DFT results

Formula	System	Theory	Remark	Strongest-binding-site segregation energy, relative to the most stable site in bulk Ir (negative if bound) [eV]
Ti-doped Σ5 (001) twist grain boundary of fcc Ir	segregant areal density 1.35 nm^-2	RPBE	the same calculation in r2SCAN missed its lab check	-0.17